At the r2SCAN+rVV10 level, P4/nmm TaMoN(001) on Fm-3m SrSe(100) shows a smallest cross-interface atomic separation of 2.97 Å and an interface dipole of 0.745 eV.
According to r2SCAN+rVV10, AuSn (10-10) grown on AgInSe2 (101) has a smallest cross-interface atomic separation of 2.66 Å and an interface dipole of -0.542 eV.